formula; space group; system; method; remark; result
Ag1 Ca1 Ge1; #194; -; BEEF-vdW; -; DOS within ~0.2 eV of EF 0.509 states/eV per atom
NbFe3; Pm-3m; -; r²SCAN+SOC; -; "DOS within ~0.2 eV of EF 0.838 states/eV per atom; maximum atom-resolved spin moment 1.938 μB; highest atom-resolved orbital moment mL in absolute value 0.068 μB"
ordered BaSi₀.₂₅Ge₀.₇₅; #8; -; SevenNet-l3i5 (machine-learned potential); -; compression modulus 23 GPa
C₃H₉IGe; #11; -; rVV10; -; E_form -0.2 eV atom⁻¹
Na2 O3 S1; #14; at the lattice parameters of Ag₂SO₃; r²SCAN; -; "mean NN distance 1.772 Å; mean distance between the sodium site and the 4 closest atoms 2.337 Å"
Mg4 O7 Zn3; #160; (11-20)-plane biaxial strain: -3%; CHGNet 0.3.0 (machine-learned potential); -; "strain-induced change in total energy 15.61 meV/atom; average of the two in-plane principal stresses (tension taken as positive) -8.689 GPa"
Mg1 Ru4 Ti3; #166; (0001)-plane biaxial strain: +2%; PET-OMat-S (machine-learned potential); -; cell volume per atom 15 Å^3/atom
Co1 Ta4 W5; #123; -; PET-OMat-S (machine-learned potential); -; "C44 66.42 GPa; ν (Hill average) 0.367; polycrystalline longitudinal elastic wave velocity vl 4.404 km/s; transverse wave speed cT in a polycrystalline solid 2.016 km/s; θD from the mean sound velocity 266.2 K"
F1 Na2 S2 V1; #12; under an applied pressure of 16 GPa; TM; -; "DOS within ~0.4 eV of EF 0.285 states/eV per atom; maximum atom-resolved spin moment 0.927 μB"
CaPtSi3; Cmmm; -; PET-OMat-S (machine-learned potential); -; E_form -0.6 eV atom⁻¹
ordered Ga₀.₂₅Al₀.₇₅P₀.₇₅Sb₀.₂₅; #160; -; GGA-PBEsol; -; compression modulus 75 GPa
ordered Mg₀.₂Hg₀.₈S₀.₂Se₀.₈; #160; -; PET-OMat-S (machine-learned potential); without LO-TO splitting; top zone-centre optical mode 277 cm-1